First-principles data

compound, space group, method, result
Sr₂HgIrO₆, R3̄, r2SCAN, abs(m_spin) on Ir (SOC) 1.08 Bohr magnetons; abs(m_spin) on O (SOC) 0.16 Bohr magnetons
Na2PuHfS4, P2/m, r2SCAN, abs(m_spin) on Pu (SOC) 4.70 Bohr magnetons
CePaSi₂O₈, I4̄m2, r2SCAN, abs(m_spin) on Ce (SOC) 0.71 Bohr magnetons; abs(m_spin) on Pa (SOC) 0.13 Bohr magnetons; total spin magnetization with SOC 0.90 μB per formula unit
Rb3NpBr6, P21/c, r²SCAN+U, abs(m_spin) on Np (SOC) 3.65 Bohr magnetons; total spin magnetization with SOC 3.88 μB per formula unit